* trigonal AcAlIrO<sub>6</sub> (#149): r2SCAN meta-GGA electron density of states mass 6.3 m_e, effective density of conduction states at 300 K 3.9e+20 per cm³, distance to the next conduction band of its spin 0.18 eV, hole mass 20 m_e, hole density of states mass 14 m_e, effective density of valence states at 300 K 1.3e+21 per cm³
* triclinic C<sub>9</sub>H<sub>14</sub>CdKN<sub>3</sub>O<sub>10</sub> (#2): r²SCAN+rVV10 electron density of states mass 9.4 m_e, effective density of conduction states at 300 K 7.3e+20 per cm³, distance to the next conduction band 0.06 eV, hole mass 31 m_e, hole density of states mass 12 m_e, effective density of valence states at 300 K 1.1e+21 per cm³
* orthorhombic technetium hexafluoride: r²SCAN+rVV10 electron density of states mass 6.8 m_e, effective density of conduction states at 300 K 4.4e+20 per cm³, distance to the next conduction band of its spin 0.00 eV, distance to the conduction bottom of the other spin 0.44 eV, hole mass 9.5 m_e, hole density of states mass 8.0 m_e
* trigonal Sn<sub>2</sub>PoS<sub>6</sub> (#162): r²SCAN+rVV10 electron density of states mass 1.6 m_e, effective density of conduction states at 300 K 5e+19 per cm³, distance to the next conduction band 0.00 eV, hole mass 1.4 m_e, hole density of states mass 2.6 m_e, effective density of valence states at 300 K 1e+20 per cm³
* Sr7Re4O19 (C2/m): r2SCAN meta-GGA electron density of states mass 5.8 m_e, effective density of conduction states at 300 K 3.5e+20 per cm³, distance to the next conduction band of its spin 0.00 eV, hole mass 3.6 m_e, hole density of states mass 3.3 m_e, effective density of valence states at 300 K 1.5e+20 per cm³
* monoclinic tetracalcium phosphate (#4): r2SCAN meta-GGA electron density of states mass 0.56 m_e, effective density of conduction states at 300 K 1.1e+19 per cm³, distance to the next conduction band 0.77 eV, hole mass 27 m_e, hole density of states mass 17 m_e, effective density of valence states at 300 K 1.8e+21 per cm³
* monoclinic C<sub>4</sub>H<sub>4</sub>BrCsN<sub>2</sub>O<sub>3</sub> (#14): r²SCAN+rVV10 electron density of states mass 10 m_e, effective density of conduction states at 300 K 8.4e+20 per cm³, distance to the next conduction band 0.00 eV, hole mass 16 m_e, hole density of states mass 9.9 m_e, effective density of valence states at 300 K 7.8e+20 per cm³
* monoclinic strontium yttrium niobate (#12): r2SCAN meta-GGA electron density of states mass 1.8 m_e, effective density of conduction states at 300 K 5.9e+19 per cm³, distance to the next conduction band 0.15 eV, hole mass 3.2 m_e, hole density of states mass 8.9 m_e, effective density of valence states at 300 K 6.6e+20 per cm³
* rhombohedral SrLa<sub>2</sub>SnO<sub>6</sub> (#148): r2SCAN meta-GGA electron density of states mass 0.55 m_e, effective density of conduction states at 300 K 1e+19 per cm³, distance to the next conduction band 0.39 eV, hole mass 1.3 m_e, hole density of states mass 2.9 m_e, effective density of valence states at 300 K 1.2e+20 per cm³
* monoclinic Na<sub>3</sub>HoEr<sub>2</sub>Te<sub>6</sub> (#12): r²SCAN+rVV10 electron density of states mass 1.3 m_e, effective density of conduction states at 300 K 3.6e+19 per cm³, distance to the next conduction band 0.31 eV, hole mass 0.50 m_e, hole density of states mass 1.0 m_e, effective density of valence states at 300 K 2.6e+19 per cm³
* tetragonal LiTlMgF<sub>6</sub> (#102): r2SCAN meta-GGA electron density of states mass 0.74 m_e, effective density of conduction states at 300 K 1.6e+19 per cm³, distance to the next conduction band 0.74 eV, hole mass 2.8 m_e, hole density of states mass 12 m_e, effective density of valence states at 300 K 1.1e+21 per cm³
* rhombohedral MgHf(SO<sub>4</sub>)<sub>3</sub> (#161): r2SCAN meta-GGA electron density of states mass 9.2 m_e, effective density of conduction states at 300 K 7e+20 per cm³, distance to the next conduction band 0.00 eV, hole mass 8.4 m_e, hole density of states mass 5.5 m_e, effective density of valence states at 300 K 3.2e+20 per cm³
* rhombohedral Cs<sub>3</sub>LiNp<sub>3</sub>S<sub>8</sub> (#166): r²SCAN+rVV10 electron density of states mass 13 m_e, effective density of conduction states at 300 K 1.2e+21 per cm³, distance to the next conduction band of its spin 0.00 eV, hole mass 8.9 m_e, hole density of states mass 6.0 m_e, effective density of valence states at 300 K 3.7e+20 per cm³
* rhombohedral Gd<sub>3</sub>CmZr<sub>4</sub>O<sub>14</sub> (#166): r2SCAN meta-GGA electron density of states mass 0.52 m_e, effective density of conduction states at 300 K 9.3e+18 per cm³, distance to the next conduction band of its spin 0.79 eV, distance to the conduction bottom of the other spin 0.04 eV, hole mass 8.3 m_e, hole density of states mass 10 m_e
* trigonal NaAgOsBr<sub>6</sub> (#163): r²SCAN+rVV10 electron density of states mass 8.6 m_e, effective density of conduction states at 300 K 6.3e+20 per cm³, distance to the next conduction band of its spin 0.01 eV, hole mass 4.8 m_e, hole density of states mass 5.4 m_e, effective density of valence states at 300 K 3.2e+20 per cm³
* triclinic C<sub>11</sub>H<sub>11</sub>N<sub>3</sub>O<sub>2</sub>S (#2): r²SCAN+rVV10 electron density of states mass 4.9 m_e, effective density of conduction states at 300 K 2.7e+20 per cm³, distance to the next conduction band 0.41 eV, hole mass 2.9 m_e, hole density of states mass 4.7 m_e, effective density of valence states at 300 K 2.6e+20 per cm³
* monoclinic La<sub>4</sub>MgTe<sub>7</sub> (#8): r²SCAN+rVV10 electron density of states mass 0.71 m_e, effective density of conduction states at 300 K 1.5e+19 per cm³, distance to the next conduction band 0.28 eV, hole mass 0.58 m_e, hole density of states mass 0.74 m_e, effective density of valence states at 300 K 1.6e+19 per cm³
* monoclinic Ba<sub>4</sub>CdRu<sub>3</sub>O<sub>12</sub> (#12): r2SCAN meta-GGA electron density of states mass 7.4 m_e, effective density of conduction states at 300 K 5.1e+20 per cm³, distance to the next conduction band of its spin 0.04 eV, distance to the conduction bottom of the other spin 0.29 eV, hole mass 10 m_e, hole density of states mass 11 m_e
* monoclinic Ba<sub>3</sub>HfV<sub>2</sub>O<sub>9</sub> (#5): r²SCAN+U electron density of states mass 3.7 m_e, effective density of conduction states at 300 K 1.8e+20 per cm³, distance to the next conduction band of its spin 0.04 eV, hole mass 6.0 m_e, hole density of states mass 7.3 m_e, effective density of valence states at 300 K 5e+20 per cm³
* monoclinic Cm<sub>2</sub>(CN<sub>2</sub>)<sub>3</sub> (#12): r2SCAN meta-GGA electron density of states mass 2.5 m_e, effective density of conduction states at 300 K 1e+20 per cm³, distance to the next conduction band of its spin 0.35 eV, hole mass 2.5 m_e, hole density of states mass 4.0 m_e, effective density of valence states at 300 K 2e+20 per cm³
* Ruddlesden–Popper Sr<sub>3</sub>Ti<sub>2</sub>O<sub>7</sub>: r2SCAN meta-GGA electron density of states mass 1.5 m_e, effective density of conduction states at 300 K 4.7e+19 per cm³, distance to the next conduction band 0.06 eV, hole mass 2.3 m_e, hole density of states mass 3.7 m_e, effective density of valence states at 300 K 1.8e+20 per cm³
* FrSb2S4 (P-1): r²SCAN+rVV10 electron density of states mass 1.0 m_e, effective density of conduction states at 300 K 2.5e+19 per cm³, distance to the next conduction band 0.37 eV, hole mass 1.4 m_e, hole density of states mass 1.7 m_e, effective density of valence states at 300 K 5.4e+19 per cm³
* triclinic KCa<sub>2</sub>(HPO<sub>4</sub>)(H<sub>2</sub>PO<sub>4</sub>)<sub>3</sub>·2H<sub>2</sub>O (#1): r2SCAN meta-GGA electron density of states mass 0.54 m_e, effective density of conduction states at 300 K 1e+19 per cm³, distance to the next conduction band 1.03 eV, hole density of states mass 22 m_e, effective density of valence states at 300 K 2.5e+21 per cm³, distance to the next valence band 0.04 eV
* triclinic K<sub>2</sub>InVBr<sub>6</sub> (#2): r²SCAN+U+rVV10 electron density of states mass 5.3 m_e, effective density of conduction states at 300 K 3.1e+20 per cm³, distance to the next conduction band of its spin 1.11 eV, hole mass 0.53 m_e, hole density of states mass 0.81 m_e, effective density of valence states at 300 K 1.8e+19 per cm³